Formula & Case & Functional & Remark & Segregation energy at the most favorable site relative to the corresponding bulk TiSi$_{2}$ site, negative if segregating [eV] \\
\hline
P-for-Ti substitution at the (101) twin boundary of C54-TiSi$_{2}$ & 1.24 solute atoms per nm², with a the shortest axis and c the longest & r2SCAN meta-GGA & not checked against measurements & -0.56 \\